Calculated properties

a-SiO2 with an OH site density of 4.1 sites/nm², reaction O-[C4H12NSi]* + HfCp2Cl2 → O-Hf(C5H5)2Cl* + [C4H12NSi]Cl (HfCp2Cl2 = dichlorobis(cyclopentadienyl)hafnium) at a full inhibitor layer of bis(dimethylamino)dimethylsilane (bound by SiMe2(NMe2)2 + H* → SiC4H12N* + C2H7N; 2.1 per nm²), 1.45 nm² cell by HSE06-D3(BJ)//r²SCAN+rVV10 (remark: not checked against measurements; a higher saddle may lie on the way; one patch of a glass that a learned potential made; the slab has a lower form) → ΔETS (vs. separated reactants) 2.35 eV, Ea from the adsorbed state 3.31 eV
bare Ru(0001), reaction HfCp2Cl2 → Hf(C5H5)2Cl* + Cl* (HfCp2Cl2 = dichlorobis(cyclopentadienyl)hafnium) at a full inhibitor layer of bis(dimethylamino)dimethylsilane (bound by SiMe2(NMe2)2 → SiC6H17N2* + ½ H2; 1.9 per nm²), 1.57 nm² cell by r²SCAN+rVV10 (remark: not checked against measurements; an unconfirmed saddle; its electronic state is in doubt; the inhibitors move aside, over an unknown barrier) → ΔETS (vs. separated reactants) 0.39 eV, Ea from the adsorbed state 1.04 eV, change in transition-state energy on inhibition, inhibited minus uninhibited, most favourable site on each surface 2.63 eV
W(110) (clean surface), reaction [C5H7O2]* + Ru(EtCp)2 → EtCp* + [C5H7O2]Ru(EtCp)* (Ru(EtCp)2 = bis(ethylcyclopentadienyl)ruthenium) at a full inhibitor layer of acetylacetone (enol) (bound by Hacac → C5H7O2* + ½ H2; 2.7 per nm²), 1.48 nm² cell by r²SCAN+rVV10 (remark: not checked against measurements; from a constrained structure, not a true saddle) → ΔETS (vs. separated reactants) 4.76 eV, Ea from the adsorbed state 5.55 eV
a-Al2O3, reaction Al-O + HBr → Al-Br + H-O of one molecule with one Al-O bond, at one 1.74 Å bond picked as typical, with the attacked Al bonded to 4 O, and the leaving O to 3 Al at angles of 114° and 116° to the bond by r²SCAN+rVV10 (remark: barely checked against measurements; a learned potential made the glass; other bonds change too; probably about 0.2 eV too low, to judge by coupled cluster on molecules; the search is unsure in glasses with a metal; the highest of 2 saddles; the attacked bond doesn't fully break; a higher saddle may lie on the way; the search may have missed a lower form) → relative TS energy ΔETS (w.r.t. the gas-phase reactant and guest-free glass) 2.76 eV
non-crystalline Si3N4 with 4.3 surface NH2 and 4.3 surface NH per square nanometer, reaction N-H* + MoCp2H2 → N-MoH2(C5H5)* + CpH (MoCp2H2 = bis(cyclopentadienyl)dihydridomolybdenum) at a full inhibitor layer of acetylacetone (enol) (bound by Hacac + NH2* → C5H7O2* + NH3; 3.4 per nm²), 1.16 nm² cell by rev-vdW-DF2//r²SCAN+rVV10 (remark: not checked against measurements; a structure isn't fully relaxed; from a constrained structure, not a true saddle; its edge-sharing tetrahedra may be unusually reactive; one patch of a glass that a learned potential made; the slab has a lower form) → ΔETS (vs. separated reactants) 7.23 eV, Ea from the adsorbed state 7.83 eV, change in transition-state energy on inhibition, inhibited minus uninhibited, most favourable site on each surface 5.88 eV